Simulation summary

With PW6B95-D3(BJ)//ωB97X-D3(BJ), we obtain for the homogeneous gas-phase silylation step Ta(CH3)3Cl2 + SiH4 → Ta(SiH3)(CH3)2Cl2 + CH4 (remark: not checked against measurements) an enthalpy of activation at 298 K (singlet pathway, from separated reactants) of 110.9 kJ/mol.

Calculations on the gas-phase reaction HfBr → Hf + Br with PBE0-D3(BJ) (remark: not checked against measurements; spin-orbit coupling is treated only roughly) yield a BDE_298 of 395.1 kJ/mol and a ΔS(298 K, 1 bar) for the reaction of 93 J/(mol K).

With PBEsol ΔSCF on r²SCAN+rVV10 geometries, we obtain for a C atom (in C4H10Al; bonded to 2 H, C and Al; one of 2 alike) of reacted AlEt3 (split into C4H10Al (on O) and C2H5 (on Si)) on amorphous SiO2 after drying, with 1.4 free OH/nm² and exposed, strained Si centers (surface concentration Γ = 0.69 nm⁻²) (remark: its lab check passed, but had no case like this; one small patch, and a learned potential made the glass; the surface is metastable, as it has a lower form; other products may be lower) a C 1s BE (vs. E_vac of the adsorbate-free surface, one-point calibration to experiment) of 289.25 eV.

With DFT-r2SCAN, we obtain for an O atom (bonded to 1 Ga and 2 Zn; 3.36 Å from the defect) at an O vacancy holding two H (charge +2; as one H on metal and a hydroxyl; the missing O was bonded to 2 Ga and 1 Zn; nearest metals Ga at 1.7 Å, Ga at 1.9 Å, In at 4.0 Å, Ga at 4.0 Å and Zn at 4.2 Å) in amorphous InGaZnO4 of low density (5.24 g/cm³) (remark: such values missed their lab check; a learned potential made the glass) an electric quadrupole coupling constant C_Q of the O-17 nucleus of 4.18 MHz and an asymmetry η_Q of the quadrupole coupling tensor of 0.67.

Calculations on iridium substituting for hafnium in monoclinic HfO2 (net magnetization 0 μB (q = -1), 1 μB (q = -2)) with HISS (remark: a lower electronic state was found; one charge is never the lowest (negative U); one vibration describes it poorly; the host also self-traps holes; from an extrapolated curve; such barriers missed their lab check, and real ones can be far lower) yield a classical barrier for hole capture at charge state -2 (configuration-coordinate diagram) of 2.41 eV and a Marcus barrier for hole capture in charge state -2 of 0.79 eV.

Calculations on chlorine in an interstitial position in tungstenite (WS2) (P63/mmc) with r²SCAN+rVV10 yield a Bader charge of the Cl atom in charge state +1 of -0.18 e and a Bader charge of the Cl atom in charge state -1 of -0.49 e.

With HSE06//r²SCAN+rVV10, we obtain for the removal of one surface atom as H2O(g) on reconstructed hydroxylated (0001) surface of hexagonal La2O3, carrying OH groups, following adsorption of 1.7 HF per nm² (surface unit cell of 1.20 nm²) (remark: not checked against measurements; a rebuilt layer, which a real surface needn't reach; an upper bound) an energy of removal at the most favourable site found, using surface ligands where any are needed of 0.91 eV.

With DFT-HSE06, we obtain for manganese substituting for hafnium in Hf1 O4 Zr1 (Pc) (net magnetization 3 μB (q = 0), 4 μB (q = -1)) (remark: the host also self-traps holes; such energies were too low in their lab check) an E_em^vert (h⁺ capture, initial q = -1) of 0.51 eV and a vertical excitation energy from the VBM to the defect level, initial charge state 0 of 3.39 eV.

Calculations on gaseous GaMe2Br (name: bromodimethylgallium) with B2GP-PLYP-D3(BJ)//ωB97X-D3(BJ) yield a vertical ionization potential of 9.73 eV.

With DFT-r2SCAN, we obtain for helium in an interstitial position in zinc-blende SiGe (alloy with ordered site occupancies, in the most stable geometry found along its diffusion pathway) (remark: a rival form or path lies close; not checked against measurements) a defect relaxation volume for q = 0 of 4.4 Å^3.

With transition-state theory on optB88-vdW//r²SCAN+rVV10, we obtain for the reaction O-H* + Hf(NMe2)4 → O-Hf(NMe2)3* + HNMe2 (Hf(NMe2)4 = tetrakis(dimethylamido)hafnium) on (0001) facet of wurtzite-type ZnO bearing 5.6 bridging hydroxyl (OH) groups per square nanometer (A = 1.08 nm², P = 10 Pa) (remark: r2SCAN+rVV10 missed its lab check on sticking probabilities; crowded by its periodic images; the polar slab has an unscreened field) a log10 of the rate constant of the reverse reaction in s⁻¹ at 250 °C of 6.1 and a log10 of the reaction probability per surface collision at 250 °C of 0.0.

With rev-vdW-DF2 on r²SCAN+rVV10 geometries, we obtain for the reaction Al-O + H2O → Al-OH + H-O of one molecule with one Al-O bond in HfAl2O5 (amorphous) (site-averaged over 3 representative bonds) (remark: the same calculation in r2SCAN+rVV10 missed its lab check on reaction energies; a learned potential made the glass; the search is unsure in glasses with a metal; many such bonds gave no path; at some sites the attacked bond doesn't fully break; at some sites it includes a lasting rearrangement of the glass) a ΔE_r with respect to the isolated gas molecule and the empty glass host (exothermic if < 0) of 0.55 eV.

Calculations on ZrO2, tetragonal, S.G. P42/nmc, cation sites 6.25% Si and 6.25% Sn (fully relaxed, single Zr28Si2Sn2O64 SQS) with r²SCAN+rVV10 (remark: the tetragonal cell is distorted, and is tetragonal only on average) yield a density (ρ) of 5.977 g/cm3.

Calculations on gaseous BH2OCH3 with ωB97X-D3(BJ) yield a dipole moment of 1.76 D.

With transition-state theory on r²SCAN+rVV10 (no better than guessing on published processes), we obtain for the initial uptake of trichloro(cyclopentadienyl)hafnium after the inhibitor (dimethylamino)trimethylsilane (100 Pa; a layer with a one-molecule gap in each cell wherever it stays) on bare Cu(111) versus amorphous SiO2 with 4.1 OH per nm² (precursor at 10 Pa) (remark: this method missed its lab check on sticking probabilities; first steps on ideal surfaces, not a film's selectivity; one patch of a glass that a learned potential made; the limits are for a further step that takes 1 s or no time; the slab has a lower form; this approach missed its lab check on selectivity; uptake on SiO2 may be too high) a lower limit of the common logarithm of the Cu(111)-to-SiO2 uptake-rate ratio at 150 °C of 3.2, a lower limit of the common logarithm of the Cu(111)-to-SiO2 uptake-rate ratio at 250 °C of 0.3, an upper limit of log10 of the uptake rate on Cu(111) over that on SiO2 at 150 °C of 6.0 and an upper limit of log10 of the uptake rate on Cu(111) over that on SiO2 at 250 °C of 6.0.

Calculations on the removal of one surface atom as SiF(g) on silicon (100)-(2×1) with a single chlorine on each dimer atom, after 6.8 Cl per nm² are replaced by fluorine (surface unit cell of 1.18 nm²) with RPBE//r²SCAN+rVV10 (remark: not checked against measurements; an upper bound) yield an energy of removal at the most favourable site found, using surface ligands where any are needed of 5.12 eV.

With LAK on r²SCAN geometries, we obtain for a Zn atom (neighbours O at 1.96, 2.01 and 2.06 Å; nearest metal Zn at 2.77 Å; 3.25 Å from the defect) with the most spin in its sphere at an O vacancy holding one H (charge 0; as H on metal; the missing O was bonded to 4 Zn; nearest metals Zn at 1.8 Å, Zn at 1.8 Å, Zn at 2.2 Å, Zn at 2.7 Å and Zn at 3.3 Å) in amorphous ternary oxide containing gallium and zinc in a mole ratio of 1 to 5 (remark: not checked against measurements; a learned potential made the glass; it may ionize in a larger cell; the isotropic part lacks core polarization; this form is never the stable one in HSE06) a contact hyperfine coupling to the Zn-67 nucleus of 388 MHz, a principal value of A(⁶⁷Zn) with the smallest magnitude of 375 MHz, a ⁶⁷Zn hyperfine principal value (intermediate in magnitude) of 378 MHz and a largest-magnitude principal value of the ⁶⁷Zn hyperfine tensor of 410 MHz.

With DFT-r2SCAN, we obtain for a defect pair of a vacant oxygen site and hydrogen in an interstitial position in sinoite (Si2N2O) (charge -1, C1 symmetry, local vibrational mode: the highest of 2, mainly a stretch of Si-H) a proportion of the vibrational mode's kinetic energy localised on the hydrogen of the defect of 0.97 and a fractional contribution to the mode kinetic energy from a Si neighbour 1.55 Å away from the H of the defect of 0.02.

With DFT-HSE06, we obtain for molybdenum substituting for silicon in zircon-type HfSiO4 (remark: less sure for a partly filled d or f shell; the host's gap may be too narrow) a (+/2+) defect level above the top of the valence band of 2.81 eV, a (+/2+) defect level below the bottom of the conduction band of 4.40 eV, a (0/+) defect level above the top of the valence band of 3.69 eV, a (0/+) defect level below the bottom of the conduction band of 3.53 eV, a (-/0) defect level above the top of the valence band of 5.14 eV and a (-/0) defect level below the bottom of the conduction band of 2.07 eV.

With r²SCAN on HSE06 geometries, we obtain for a defect pair of a native carbon interstitial and nitrogen in an interstitial position in 4H-SiC (4H polytype, charge 0, spin 1/2, about C1 symmetry, nucleus: C with 4 Si at 1.82 to 1.91 Å, 2.83 Å from the atom with the most spin) (remark: this charge is never the stable one) a Voronoi spin population of the atom of 0.037 electrons.

With DFT-r2SCAN, we obtain for oxygen vacancy near the a-ZrO2/a-SiO2 interface (5.4 Å into the amorphous SiO2 from interface 1, total charge 0, reaction: Si-Si + H2 → Si-H + H-Si) (remark: one path at one site in one model; may include a change elsewhere in the stack; not checked against measurements) an IS energy referenced to the separated reactants, neutral site and gas-phase H2 of 0.41 eV, an apparent reaction barrier measured from the isolated neutral site and gaseous H2 of 2.77 eV and an E_FS relative to neutral site + H2(g) of 0.50 eV.

With optB88-vdW//rev-vdW-DF2, we obtain for the reaction CNH* → NH* + C* on Si-terminated NiSi2(111) (remark: the same calculation in rev-vdW-DF2 missed its lab check; the surface itself rearranges) an energy barrier for the surface reaction from the adsorbed initial state of 1.59 eV.

With PBE0-D3(BJ)//ωB97X-D3(BJ), we obtain for the gas-phase dissociative ionization e⁻ + SiH2(NSi2H6) → SiH(NSi2H6)⁺ + H + 2 e⁻ (remark: not checked against measurements) a thermochemical threshold at 0 K of 10.38 eV.

Calculations on a Cl atom (in ClH2Si; bonded to Si) of the adsorbed product of the step N-H* + SiH2Cl2 → N-SiH2Cl* + HCl on β-Si3N4(0001) termination carrying 6.0 NH2 + 6.0 NH per nm² (surface concentration Γ = 0.67 nm⁻²) with r²SCAN ΔSCF on r²SCAN+rVV10 geometries (remark: its lab check passed, but had no case like this; the product may have lower forms) yield a Cl 2p3/2 BE (vs. E_vac of the adsorbate-free surface, one-point calibration to experiment) of 204.05 eV.